DFT results

At the r2SCAN meta-GGA level, HfTiN (hafnium titanium nitride) (space group No. 31) shows an enthalpy of formation of -1.41 eV/atom.

At the DFT (PBEsol) level, TiMoSi₄ (titanium molybdenum silicide) (space group No. 22) shows a mean atomic volume of 13.5 Å^3/atom.